Computed values

single Ge atom adsorbed on clean WC(0001) with W as the outermost layer
functional: r2SCAN+rVV10
remark: not checked against measurements
adatom adsorption energy E_ads (gas-phase atom as zero, negative if bound): -4.714 eV

gaseous NbCl4(NEtMe)⁻, doublet, anion of: tetrachloro(ethylmethylamido)niobium
functional: ωB97X-D3(BJ)
Nb partial atomic charge (Hirshfeld): 0.61 e
minimum Hirshfeld atomic charge q(Cl): -0.36 e
maximum Hirshfeld atomic charge q_max(Cl): -0.33 e
q_Hirshfeld(NEtMe): -0.24 e
unpaired spin population on niobium from Hirshfeld analysis: 0.82
minimum Cl atomic spin population (Hirshfeld): 0.01

loss of H⁺ and 2 H2O from [Ce(C2H3O2)2(H2O)6]⁺ in water to give [Ce(C2H3O2)2(OH)(H2O)3], ligand, in any protonation state: acetate
functional: r2SCAN-D4/SMD//B3LYP-D4 with no outer waters and a literature proton hydration energy
remark: the same calculation in ωB97M-V/SMD missed its lab check; the method's mean absolute error on like measurements is 4.0 log units; Ce's f orbital was held fixed, which can move it by several kJ/mol
pK_a at 25 °C: 10.3

OH-terminated amorphous InGaZnO4 (6.9 OH nm⁻²), band of the symmetric C-H stretch of CH3 bonded to C (2 modes per cell) at the reacting site before the step O-SiH2(NEt2)* + H2O → O-SiH2(OH)* + HNEt2 (earlier: SiH2(NEt2)2 binds at O-H and loses NEt2 as HNEt2), 1.2 nm² cell
functional: r2SCAN+rVV10
remark: such values missed their lab check in r2SCAN+rVV10; one small patch, and a learned potential made the glass
intensity-weighted average harmonic wavenumber: 3017 cm⁻¹
ν_anh (Morse estimate): 2890 cm⁻¹
harmonic frequency with H replaced by D: 2167 cm⁻¹